crystal  symmetry  system  functional  phonon-limited resistivity at 300 K [μΩ cm]
Ga1 Si2 Zr2  C2/c, no. 15  -  GGA-PBEsol  38.6
BaAuInGa2  Imm2  on the lattice of BaZnInGa2  r²SCAN  19.8